DFT results

Formula	System	Theory	Remark	Result
freestanding HfO₂ membrane with (001) faces and 6 cation layers, derived from the polar oIII polymorph (Pca2_1)	polar axis c, with 1 H2O taken up on each face per 26 Å² cell, faces named by its polarization as cut	HSE06 on r²SCAN+rVV10 geometries	not checked against measurements; the film left that phase as it relaxed, and what it became depends on the search; sensitive to the arrangement of H; the k-mesh can miss a band edge	ionisation energy (polarization's positive face) 7.60 eV; ionisation energy (polarization's negative face) 7.60 eV; electron affinity (polarization's positive face) 1.89 eV; electron affinity (polarization's negative face) 1.89 eV; computed band gap (counting any surface states) 5.71 eV
a free-standing (-111) film of 5 cation layers cut from monoclinic (P21/c) ZrO2	1×2 cell, bare	one-shot HSE06 on r²SCAN+rVV10 orbitals and geometries	this method missed its lab check; the k-mesh can miss a band edge	ionisation energy (from the bulk band edge, mean of both faces) 7.89 eV
a free-standing (-101) film of 8 cation layers cut from monoclinic (P21/c) Hf0.5Zr0.5O2	Hf and Zr in alternate planes, in-plane lattice relaxed, with areas as cut, bare	one-shot HSE06 on r²SCAN+rVV10 orbitals and geometries	not checked against measurements; the k-mesh can miss a band edge	ionisation energy (mean of both faces) 7.67 eV; electron affinity (mean of both faces) 1.83 eV; computed band gap (counting any surface states) 5.84 eV
free-standing TiO₂ in the rutile structure (P42/mnm, (001) slab, thickness = 7 cation layers)	bare	r²SCAN+rVV10	the same calculation in HSE06 missed its lab check; the k-mesh can miss a band edge	ionisation energy (from the bulk band edge, mean of both faces) 5.72 eV
a free-standing (11-20) film of 10 cation layers cut from wurtzite (P63mc) GaN	with 1 HF taken up on each face per 29 Å² cell	one-shot HSE06 on r²SCAN+rVV10 orbitals and geometries	this method missed its lab check; sensitive to the arrangement of H; the k-mesh can miss a band edge	ionisation energy (from the bulk band edge, mean of both faces) 7.56 eV
a free-standing (101) film of 6 cation layers cut from tetragonal (P42/nmc) ZrO2	indexed on a 3.6 × 3.6 × 5.2 Å cell, bare, doped with 2 La for Zr and 1 O vacancy per 45 Å² cell, dopants in the outermost cation layer	r²SCAN+rVV10	not checked against measurements; the k-mesh can miss a band edge	ionisation energy (face near the dopants) 6.72 eV; ionisation energy (far face) 7.14 eV; electron affinity (face near the dopants) 2.42 eV; electron affinity (far face) 2.85 eV; computed band gap (counting any surface states) 4.30 eV
a free-standing (101) film of 6 cation layers cut from tetragonal (P42/nmc) Hf0.5Zr0.5O2	indexed on a 3.6 × 3.6 × 5.2 Å cell, Hf and Zr in alternate planes, bare, doped with 1 Sr for Hf and 1 O vacancy per 45 Å² cell, dopants in the middle layers	r²SCAN+rVV10	not checked against measurements; the doped film is only metastable; the k-mesh can miss a band edge	ionisation energy (face with the higher vacuum level) 7.15 eV; ionisation energy (face with the lower vacuum level) 6.99 eV; electron affinity (face with the higher vacuum level) 3.07 eV; electron affinity (face with the lower vacuum level) 2.91 eV; computed band gap (counting any surface states) 4.08 eV
free-standing α-Al₂O₃(112̄0) thin film (corundum, R3̄c, 4 cation layers)	indexed on a 4.8 × 4.8 × 13.0 Å cell, bare	one-shot HSE06 on r²SCAN+rVV10 orbitals and geometries	this method missed its lab check; the k-mesh can miss a band edge	ionisation energy (from the bulk band edge, mean of both faces) 9.70 eV
freestanding 6-cation-layer (100) slab cleaved from bulk C2/m β-Ga₂O₃	indexed on a 12.2 × 3.0 × 5.8 Å cell, 2×1 cell, with 2 HF taken up on each face per 35 Å² cell	r²SCAN+rVV10	the same calculation in HSE06 missed its lab check; sensitive to the arrangement of H; the k-mesh can miss a band edge	ionisation energy (from the bulk band edge, mean of both faces) 7.63 eV
a free-standing (10-10) film of 6 cation layers cut from wurtzite (P63mc) AlN	at -2% biaxial strain, bare	HSE06 on r²SCAN+rVV10 geometries	not checked against measurements; the k-mesh can miss a band edge	ionisation energy (mean of both faces) 6.44 eV; electron affinity (mean of both faces) 2.43 eV; computed band gap (counting any surface states) 4.00 eV
a free-standing (100) film of 6 cation layers cut from rutile (P42/mnm) SnO2	2×1 cell, with 1 × (O replaced by 2 F) on each face per 30 Å² cell	r²SCAN+rVV10	the same calculation in HSE06 missed its lab check; the k-mesh can miss a band edge	ionisation energy (from the bulk band edge, mean of both faces) 9.10 eV